Simulation summary

DFT (LDA) run on Ca₃N₆YZr₂ (C2/m) finished: density of states within about 0.4 eV of the Fermi level = 0.561 states/eV per atom
DFT (r2SCAN) run on Pt₃Rh₈ (C2/m), Au_Rh (site 1 of 4), substituted fraction x = 1/24 finished: lattice constant a = 8.602 Å, lattice constant b = 3.846 Å, lattice constant c = 9.820 Å, mean distance from the doped site to its 12 nearest neighbours = 2.759 Å, change in volume per atom = 0.791 %
DFT (LDA) run on AuO₆Sc₃ (P1̄), (100)-oriented surface, film 12.7 angstroms in thickness finished: ionization potential = 5.9 eV
PBEsol+DMFT run on BeCrS₇Y₃ (P6₃), Sb_S (site 2 of 3), substituted fraction x = 1/14 (remark: not the ground state) finished: largest lasting moment of a d shell in the paramagnet = 3.145 μB, largest instantaneous moment of a d shell = 3.388 μB
rVV10 run on Hf₂S₄SeTaTe (Cm) finished: formation energy = -1.1 eV per atom
r2SCAN+rVV10 run on Cu₃Ti (P6₃/mmc), Mn_Cu, substituted fraction x = 1/18 finished: substitution energy = 0.0 eV
hybrid DFT (HSE06) run on Al₄CaMg (F4̄3m), Cd_Al, 3.12% Cd doping finished: density of states within about 0.4 eV of the Fermi level = 0.426 states/eV per atom
DFT (PBEsol) run on AlCTiW (P6̄m2) finished: density of states within about 0.4 eV of the Fermi level = 0.481 states/eV per atom
DFT (r2SCAN) run on GaIrZr₄ (P4/mcc), neutral Vac_Ga, 24-atom simulation cell finished: mean outward shift of the defect site's first shell of neighbours = 0.002 Å, largest shift of a host atom = 0.051 Å
B3LYP run on Cl₃GeK (P2₁/m), Ga_Ge, substituted fraction x = 1/6 finished: calculated widest gap near the Fermi level = 2.117 eV, calculated gap between filled and empty levels = 2.117 eV, net spin moment of the cell = 1 μB, largest spin moment on one atom = 0.275 μB
SevenNet-0 (machine-learned potential) run on MnNiZn₆ (P4/mmm), Cu_Ni, substituted fraction x = 1/4 finished: substitution energy = 0.4 eV
EV93 run on Pd3ZnIn2 (P4/mmm), (101) surface, 12.0 Å film finished: work function = 3.7 eV